Hf5Te4 (I4/m) | r2SCAN+rVV10 | bulk modulus: 87 GPa